{"formula": "isolated Cd atom on defective free-standing ML 1T-TiS2 (one V_S, upper S sublayer)", "xc": "r²SCAN+rVV10", "remark": "this method missed its lab check", "E_sheet + E_free atom − E_sheet+atom at the most stable site [eV]": 1.16, "penetration transition-state energy vs. free atom [eV]": 1.27, "E_f at the lowest-energy site (μ_Cd = bulk Cd) [eV]": 0.17, "ΔETS for passing through the sheet (ref. bulk Cd) [eV]": 2.60, "most favourable site energy, adatom on the perfect sheet taken as zero [eV]": -0.50, "energy relative to an adatom on the pristine sheet at the transition state for passing through [eV]": 1.93}
{"formula": "Si3N4/Al0.25Ga0.75N (polar faces)", "case": "Ga atom (bonded to 3 N at 1.85 to 1.99 Å; 1.9 Å from the defect's centre; 1.4 Å into the Al0.25Ga0.75N from the interface at the N face (000-1) of Al0.25Ga0.75N) at an N vacancy (charge +1; 0.8 Å into the Al0.25Ga0.75N from the interface at the N face (000-1) of Al0.25Ga0.75N) in a stack", "xc": "HSE06 ΔSCF", "remark": "atoms' shifts narrowly missed their lab check; one small model of the interface", "Ga 2p core-level shift relative to the same atom in the defect-free structure [eV]": 0.57}
{"formula": "Ni at the Rh(111)/N-terminated wurtzite AlN(000-1) coincidence interface", "case": "0.75 nm² of interface per solute atom, surface cell ratio 4:3, relative rotation 30°, residual AlN strain -0.1% / -0.1%", "xc": "r2SCAN", "remark": "not checked against measurements; an idealized interface, with no sites tried inside the AlN", "ΔE_seg^s, bulk Rh substitutional site → Rh fracture surface (negative if segregation is favored) [eV]": -0.23}
{"formula": "first transition state in the aqueous cleavage of the Si-N bond of Si(NHSiH3)(NH2)2-NH2 (a cluster model of silicon nitride) by two HF", "case": "3 further explicit waters, etchant at 1 mol/L, its parts already together, associative path; at this point: Si-F forms", "xc": "B3LYP-D4/C-PCM", "Si–N(leaving group) distance [Å]": 1.878, "magnitude of the imaginary wavenumber [cm-1]": 106, "r(Si–F, forming) [Å]": 2.445, "angle θ between the incipient bond and the bond to the leaving group (LG) [degrees]": 172}
{"formula": "diamond cubic silicon", "sg": "Fd-3m", "case": "platinum-bismuth pair (Pt_Si–Bi_Si), spin-polarized, total moment 0 μB at charge state +1 and 1 μB at charge state 0", "xc": "r2SCAN", "remark": "the spin is unsure; such values missed their lab check", "Franck–Condon relaxation energy in charge state +1 after a vertical transition from charge state 0 [eV]": 0.14, "Huang-Rhys parameter for charge state +1, from the relaxed geometry of charge state 0": 12, "ħΩ (charge +1, +1/0 configuration coordinate) [meV]": 12, "ħΩ (charge 0, +1/0 configuration coordinate) [meV]": 11}
{"formula": "amorphous multicomponent oxide with In, Ga and Zn cations in a mole ratio of 2:1:3", "case": "O atom (bonded to 1 In and 3 Zn; 3.28 Å from the defect) at an O vacancy holding one H (charge -1; as H on metal; the missing O was bonded to 1 In and 3 Zn; nearest metals In at 1.6 Å, Zn at 2.0 Å, Zn at 2.0 Å, Zn at 2.2 Å and Zn at 3.1 Å)", "xc": "r2SCAN", "remark": "not checked against measurements; a learned potential made the glass; it may ionize in a larger cell; metals trap two of the electrons, and in HSE06 such forms are almost never as stable as charge +1; without the cell's charged background, about 0.2 eV higher per unit of positive charge; with the core hole its sign may differ", "initial-state O 1s core-level binding energy shift relative to the O average in the defect-free film [eV]": -0.45, "initial-state O 1s core-level binding energy shift relative to the same atom in the defect-free structure [eV]": 0.15}
{"formula": "hydroxylated wurtzite ZnO(0001) surface with a bridging OH density of 5.6 nm⁻²", "case": "reaction OH* + tBuOH → OtBu* + H2O (surface group's replacement), 1.08 nm² simulation cell", "xc": "HSE06-D3(BJ)//r²SCAN+rVV10", "remark": "not checked against measurements; the polar slab has an unscreened field; the product isn't quite the equation's", "energy change on going from the separated reactants to the separated products [eV]": -0.05, "reaction energy from separated reactants to adsorbed products, before desorption [eV]": -1.34, "E_des (product) [eV]": 1.29}
{"formula": "scandium trialuminide (Al3Sc)", "sg": "Pm-3m", "case": "bromine trapped by the aluminum vacancy", "xc": "RPBE on rescaled r²SCAN geometries", "remark": "not checked against measurements", "common logarithm of the vacancy content per matrix atom that puts half of the Br in Br–vacancy complexes at 100 °C": -46.5, "common logarithm of the vacancy content per matrix atom that puts half of the Br in Br–vacancy complexes at 400 °C": -25.8, "common logarithm of the vacancy content per matrix atom that puts half of the Br in Br–vacancy complexes at 800 °C": -16.2}
{"formula": "Ta(CH3)3Cl2_ad → Ta(CH3)2Cl2_ad + CH3_ad on H-precovered TaSi2(10-12) (Si-term., 13.8 H_ad/nm²)", "case": "periodic surface cell of 1.53 square nanometres", "xc": "optB88-vdW//rev-vdW-DF2", "remark": "the same calculation in rev-vdW-DF2 missed its lab check on clean surfaces' barriers; the surface itself rearranges", "activation energy from the adsorbed reactant [eV]": 1.02, "apparent activation energy relative to the gas-phase reactant [eV]": 0.27}
{"formula": "heavily zinc-doped GaAlAs2 (P-4m2) with 12.5% aluminum-site substitution (1.4×10²¹ cm⁻³)", "case": "chemically ordered alloy, periodic neutral impurities, r2SCAN lattice of the undoped host, spin-orbit coupling neglected", "xc": "LAK on r²SCAN geometries", "remark": "not checked against measurements", "CBM-referenced Gamma-valley energy of the dopant-free host [eV]": 0.142, "change in Γ-valley energy upon doping, measured from the conduction band edge [eV]": -0.016, "EC at 0.94 of ΓM minus E_CBM (undoped host) [eV]": 0.247, "change on doping of the conduction-band valley energy at 0.94 from Γ to M relative to EC [eV]": 0.042}
{"formula": "P substituting for Cu at the metastable form of the coincidence interface of Al-terminated θ-CuAl2(001) with Ta-terminated WC-type TaN(0001)", "case": "substituting on the most open Cu site, one solute atom per 1.08 nm², matched at 3:15 surface cells, rotated by 15°, TaN strained by 0.1% and -3.7%", "xc": "r2SCAN", "remark": "not checked against measurements; an idealized interface, with no sites tried inside the TaN; the clean interface may be only metastable", "bulk-to-segregation-site energy difference for the solute, substitutional in bulk CuAl2 as reference (negative = exothermic segregation) [eV]": -1.71}
{"formula": "gaseous Ru(C6H6)(cod)", "case": "name: (benzene)(1,5-cyclooctadiene)ruthenium", "xc": "binary-encounter-Bethe (BEB) theory on G0W0 levels//ωB97X-D3(BJ)", "remark": "not checked against measurements", "peak total electron-impact ionisation cross-section [Å²]": 46.1, "electron energy at the peak of the ionisation cross section [eV]": 69}
{"formula": "amorphous Zn2SiO4", "case": "reaction Si-O + H2 → Si-H + H-O of one molecule with one Si-O bond, at one 1.65 Å bond picked for a low product, with the attacked Si bonded to 4 O, and the leaving O to 1 Si and 2 Zn at angles of 91° and 111° to the bond", "xc": "r²SCAN+rVV10", "remark": "a learned potential made the glass; other bonds change too; reducing the cations instead may be far more favourable", "zero-point energy (ZPE) contribution to the transition state energy, referenced to the isolated molecule and the empty glass [eV]": 0.12, "ΔZPE of reaction (vs. free molecule + bare glass) [eV]": 0.28}
{"formula": "cleavage of the Ga–P bond by H3PO4 in water for the Ga(OH)2(H2O)-PH2 cluster model of GaP", "case": "no additional explicit waters, 1 M etchant, path with the incoming group binding the metal first", "xc": "ωB97M-V/SMD//B3LYP-D4", "remark": "this method missed its lab check; no saddle was found, so a constrained structure stands in for it; in ωB97M-V/SMD it lies below a neighboring minimum, so is no barrier from that side; includes the metal's uptake of water; the metal may hold too few waters", "G(TS3, Ga-P breaking) − ΣG(isolated reactants) at 25 °C [kJ mol⁻¹]": -26.3}
{"formula": "trimolybdenum silicide (Mo3Si)", "sg": "Pm-3n", "case": "vacancy-mediated migration of tungsten, replacing molybdenum, with a molybdenum-site vacancy as its partner", "xc": "RPBE on r²SCAN geometries", "remark": "the same calculation in r2SCAN missed its lab check; an upper bound", "extrinsic diffusion activation energy (fixed vacancy concentration) [eV]": 2.97}
{"formula": "a-GaZnO (Ga:Zn = 1:5)", "case": "Ga atom (bonded to 4 O; 3.02 Å from the defect) at interstitial H (charge -1; as a hydroxyl; nearest metals Zn at 2.5 Å, Zn at 2.5 Å, Zn at 2.8 Å, Zn at 2.9 Å and Ga at 3.0 Å)", "xc": "HSE06 on r²SCAN geometries", "remark": "such values missed their lab check; a learned potential made the glass; metals trap two of the electrons, and in HSE06 such forms are almost never as stable as charge +1; includes a lasting rearrangement of the glass", "C_Q(⁷¹Ga) [MHz]": 18.4}
{"formula": "monoclinic HfO2", "sg": "P21/c", "case": "Sc on Hf's site next to interstitial Cu, charge -1, spin 1/2, about C1 symmetry, nucleus: Sc with 7 O at 2.11 to 2.31 Å and 1 Cu at 2.58 Å, part of the defect, 2.58 Å from the atom with the most spin", "xc": "HSE06", "remark": "transition-metal guests' couplings missed their lab check; this charge is never the stable one", "⁴⁵Sc principal hyperfine coupling constant (smallest in magnitude) [MHz]": -1.29, "intermediate-magnitude principal value of the ⁴⁵Sc hyperfine tensor [MHz]": -2.28, "largest-magnitude principal ⁴⁵Sc HFCC [MHz]": -2.56, "core contribution to the ⁴⁵Sc Fermi contact term [MHz]": -0.87}
{"formula": "near-interface V_O in a ZrO2/SiO2/Si(001) heterostructure", "case": "4.7 Å inside the amorphous ZrO2 layer from interface 3 (second SiO2/ZrO2 boundary), 3 Zr neighbours bonded", "xc": "HISS", "remark": "one site in one model; one charge is only metastable; the defect moves or rebonds away from this site; a lower structure may be missing; the same calculation in HSE06 missed its lab check", "thermodynamic transition level ε(+2/+1) relative to the Si valence band maximum [eV]": 2.49}
{"formula": "wurtzite gallium nitride", "sg": "P6_3mc", "case": "calcium-boron pair (Ca_Ga–B_Ga), charge 0, spin 1/2, about Cs symmetry, nucleus: Ga with 4 N at 1.95 Å, 3.46 Å from the atom with the most spin", "xc": "PBEsol on HSE06 geometries", "remark": "the isotropic part lacks core polarization", "isotropic hf interaction constant a of ⁶⁹Ga [MHz]": -14.5, "b(⁶⁹Ga) (axial hf term, A∥ = a + 2b) [MHz]": 0.61}
{"formula": "short-circuited TiN(111)/Pca2_1-ZrO2(001)/TiN(111) heterostructure with each electrode terminated by its Ti plane", "case": "8 cation planes thick, rock-salt TiN strained to fit the film, abrupt single-domain model, polarization counted from cubic fluorite, with 1/2 O added and 1/2 H added for each outermost cation at its top interface, polarized away from the top interface", "xc": "PBEsol on r²SCAN+rVV10 geometries", "remark": "not checked against measurements; a band edge is near the Fermi level in r2SCAN+rVV10, so carriers may spill into the film", "out-of-plane E-field in the film (negative if depolarizing) [MV/cm]": -2.7}
{"formula": "clean W(110)", "case": "N atom (in C8H21N2Si; bonded to 2 C and Si, and to W of the surface) of reacted SiH2(NEt2)2 (split into C8H21N2Si (on W) and H (on W)), coverage 0.67 × 10¹⁴ cm⁻²", "xc": "r²SCAN on r²SCAN+rVV10 geometries", "remark": "other products may be lower", "Bader atomic charge q(N) in the electronic ground state [e]": -1.48, "Bader charge of N with the core hole (hole charge included) [e]": -1.33, "Bader electrons gained by the adsorbate upon core-hole creation (overestimates the charge transfer)": 0.72}
{"formula": "amorphous Si2N2O terminated with 1.7 NH2, 3.4 OH and 3.4 NH per nm²", "case": "Ga atom (bonded to 3 C, and to O of the surface) of intact adsorbed GaMe3, coverage 0.85 × 10¹⁴ cm⁻²", "xc": "PBEsol ΔSCF on r²SCAN+rVV10 geometries", "remark": "not checked against measurements; one small patch, and a learned potential made the glass; the surface is metastable, as it has a lower form", "Ga 2p3/2 binding energy minus that of Ga bonded to 3 C in gaseous trimethylgallium [eV]": -1.92}
{"formula": "amorphous multicomponent oxide with In, Ga and Zn cations in a mole ratio of 10:1:1", "case": "In atom (neighbours O at 2.09, 2.12, 2.12, 2.13, 2.25 and 2.46 Å; nearest metal In at 3.10 Å; 2.59 Å from the defect) at interstitial H (charge +1; as a hydroxyl; nearest metals In at 2.5 Å, In at 2.6 Å, In at 2.6 Å, In at 2.8 Å and In at 3.1 Å)", "xc": "r2SCAN", "remark": "not checked against measurements; a learned potential made the glass; includes a lasting rearrangement of the glass; without the cell's charged background, about 0.2 eV higher per unit of positive charge; with the core hole its sign may differ", "initial-state In 1s core-level binding energy shift relative to the In average in the defect-free film [eV]": -0.14, "initial-state In 1s core-level binding energy shift relative to the same atom in the defect-free structure [eV]": 0.20}
{"formula": "V2N", "sg": "P-31m", "case": "Mn on V's site", "xc": "PBEsol on r²SCAN geometries", "remark": "not checked against measurements", "heat of solution of manganese (references: bulk Mn and bulk V) [eV]": 1.26}
{"formula": "a-InZnO (In:Zn = 1:2)", "case": "O atom (bonded to 2 In and 2 Zn; 3.14 Å from the defect) at an O vacancy (charge +2; the missing O was bonded to 2 In and 2 Zn; nearest metals In at 2.4 Å, In at 2.4 Å, Zn at 2.5 Å, Zn at 2.5 Å and Zn at 2.8 Å)", "xc": "r2SCAN", "remark": "such values missed their lab check; a learned potential made the glass; includes a lasting rearrangement of the glass", "nuclear quadrupole coupling constant C_Q of ¹⁷O [MHz]": 2.79, "EFG tensor asymmetry": 0.43}
{"formula": "AlN", "sg": "F-43m", "case": "Be on Al's site at the intrinsic stacking fault on (111), charge -1, relative to its site in the bulk on the polar fault's lower-energy side", "xc": "HSE06 on r²SCAN geometries (VASP)", "remark": "not checked against measurements; uncertain by about 0.02 eV from the potential step across the fault", "E_seg (hexagonal stacking, 0.3 Å from the fault midplane toward the cation face) [eV]": 0.234, "site energy at 2.2 Å from the fault center toward the anion face (hexagonal stacking) [eV]": 0.018, "E_site (cubic stacking, 4.7 Å from the fault midplane toward the anion face) [eV]": 0.000}
{"formula": "bare InP(110)", "case": "etch step *InCl + Cl2(g) → *InCl-Cl + Cl (on 1 P), where Cl is shared with In (Cl2 splitting its Cl-Cl bond; once the site has reacted with 1 Cl2), 1.47 nm² cell", "xc": "HSE06-D3(BJ)//r²SCAN+rVV10", "remark": "not checked against measurements; a barrierless path may exist; a higher saddle may lie on the way; a lower path may exist; the saddle covers only a later part of the step; the saddle covers only part of the step", "transition-state energy relative to the final state, ETS − EFS [eV]": 0.01}
{"formula": "N on Si's site with added H near the interface of SiO2 on Si(001) (model 3)", "case": "7.3 Å into the Si from interface 1", "xc": "HSE06", "remark": "one site in one model; the passivant doesn't stay bonded at the defect; not checked against measurements", "binding energy ΔEb at EF − EV(Si) = 0 (reference: H interstitial 8.3 Å into the Si, positive for a bound state) [eV]": 1.22, "energy released on capture of an interstitial H atom from 8.3 Å inside the Si with the Fermi level midway between the VBM and CBM of Si [eV]": 2.11, "BE vs. interstitial H at depth 8.3 Å in Si (EF at Si CB edge, positive = bound) [eV]": 1.67}
{"formula": "amorphous multicomponent oxide with In, Ga and Zn cations in a mole ratio of 1:2:1", "case": "O atom (bonded to 1 In, 1 Ga and 2 Zn; 3.94 Å from the defect) at interstitial H (charge -1; as H on metal; nearest metals Ga at 1.6 Å, Ga at 2.7 Å, Zn at 2.7 Å, Zn at 3.0 Å and Zn at 3.3 Å)", "xc": "LAK on r²SCAN geometries", "remark": "such values missed their lab check; a learned potential made the glass; usually not the lowest form at this charge", "nuclear quadrupole coupling constant C_Q of ¹⁷O [MHz]": -2.77}
{"formula": "near-interface Si dangling bond with three O back-bonds at SiO2/Si-strained Si0.5Ge0.5(001)", "case": "3.6 Å into the amorphous SiO2 from interface 2, total charge 0, reaction: Si-H + HCl → Si-Cl + H2", "xc": "HSE06", "remark": "one path at one site in one model; the products have a lower arrangement; not checked against measurements", "energy of the final state with respect to the neutral passivated site alone and a free HCl molecule [eV]": -0.28}
{"formula": "zinc-blende gallium arsenide", "sg": "F-43m", "case": "nitrogen-gallium pair (N_As–Ga_As), charge -1, spin 1/2, about C1 symmetry, nucleus: Ga with 1 N at 2.07 Å, 1 Ga at 2.43 Å and 2 As at 2.56 to 2.59 Å, 2.43 Å from the atom with the most spin", "xc": "PBEsol on HSE06 geometries", "atomic spin population (Voronoi partitioning) [electrons]": 0.029}
{"formula": "bare (110)-oriented GaSb surface", "case": "recoil ejection of Ga from the surface, Ga atom 0.77 Å below the topmost atom, with 3 Ga-Sb bonds to the surface, recoil along the outward surface normal, 1.58 nm² cell, 0 K", "xc": "r²SCAN molecular dynamics", "remark": "not checked against measurements; from the kinematics of one elastic head-on hit from behind, so not a sputtering threshold", "kinematic minimum of the He ion energy for producing the threshold recoil [eV]": 25.5, "kinematic minimum of the Ne ion energy for producing the threshold recoil [eV]": 7.52, "kinematic minimum of the Ar ion energy for producing the threshold recoil [eV]": 5.65, "kinematic minimum of the Kr ion energy for producing the threshold recoil [eV]": 5.28, "kinematic minimum of the Xe ion energy for producing the threshold recoil [eV]": 5.78, "threshold electron energy for knock-on ejection [keV]": 146}